With LDA, we obtain for Zr3SeTe5 (space group P3m1) (+0.8% biaxial strain in the (0001) plane) a near-Fermi-level density of states (DOS, window half-width ≈ 0.2 eV) of 0.286 states/eV per atom.